1. MnAu2Al (space group Fm-3m): DFT (PBEsol) mean atomic volume 15.7 Å^3/atom
2. InGa2Al2P5 (space group Cm): MACE-MPA-0 (machine-learned potential) mean atomic volume 21.9 Å^3/atom
3. IrCo2Al (space group Immm): PET-OMat-S (machine-learned potential) mean atomic volume 12.6 Å^3/atom
4. CaLaIn2 (space group I4/mmm): DFT (PBEsol) mean atomic volume 28.4 Å^3/atom